{"formula": "Ni2AuCu8", "sg": "C2/m", "case": "(001) surface, 5.5 Å film", "xc": "DFT-PBEsol", "surface formation energy [J/m2]": 2.35}
{"formula": "Ni-Bi compound NiBi3", "sg": "#62", "case": "(010) slab, film thickness 10.2 Å", "xc": "MACE-MPA-0 (machine-learned potential)", "surface formation energy [J/m2]": 0.44}
{"formula": "inverse Heusler GaNiFe2", "case": "(110) slab, film thickness 4.0 Å", "xc": "DFT (r2SCAN)", "surface formation energy [J/m2]": 1.92}
{"formula": "AlGa3BAs5", "sg": "#8", "case": "(010) slab, film thickness 7.7 Å", "xc": "mBEEF", "remark": "doubtful: it includes the strain energy of another functional's geometry", "surface formation energy [J/m2]": 0.64}